AlN in F-43m by G0W0+BSE → refractive index n at 589 nm with electron-hole interaction 2.261 [measured: AlN (P63mc): refractive index = 2.1 (infrared)]
La2PdGa in P4/mmm by PET-OMat-S (machine-learned potential) → volume per atom 26.0 Å^3/atom
MgGeP2 in I-42d, at 1.5 GPa by HSE06 → theoretical bandgap 2.05 eV [measured: MgGeP2 (sphalerite, F-43m) at ambient pressure: band gap = 2.0 eV]
La4NiPt3Bi4 in P-43m by r2SCAN → volume per atom 27.2 Å^3/atom
CdBe5S4Te2 in P3m1 by PBEsol → hole conductivity effective mass (directional harmonic mean) 0.353 mₑ, Voigt–Reuss–Hill shear modulus 40.95 GPa, E_VRH 103.3 GPa, elastic stiffness constant C11 125.2 GPa, elastic stiffness constant C12 43.21 GPa
Ti6Sn2O in Fm-3m by PET-OMat-S (machine-learned potential) (remark: doubtful: the cell is unstable against strain in DFT) → elastic stiffness constant C11 113.8 GPa, elastic stiffness constant C12 139.5 GPa, elastic stiffness constant C44 66.86 GPa
ordered Hf0.5Ti0.5Se2 in P2/m, at 4 GPa by HSE06+D3(BJ) → volume per atom 20.4 Å^3/atom
yttrium oxide (Y2O3) in Pbcn, at 5 GPa by r2SCAN → lowest ω_opt(Γ) (< 0 if imaginary) 97.39 1/cm, ε∞ (isotropic average) 4.006, mean long-wavelength refractive index 2.002 [measured: Y2O3 (Ia-3) at ambient pressure: electronic permittivity = 3.72 (square of refractive index), refractive index = 1.87 (at 5000 nm)]
A15 Zr3Au by WC → average DOS within approximately ±0.4 eV of the Fermi level 1.056 states/eV per atom
Ga3Al2P2Sb3 in R3m, +1% biaxial strain in the (0001) plane by r2SCAN → volume per atom 25.7 Å^3/atom
MnWB4 in Immm by HISS → theoretical bandgap 0.00 eV
Mg2ZnCd3Se4Te2 in P1 by PBEsol → enthalpy of formation -0.70 eV atom⁻¹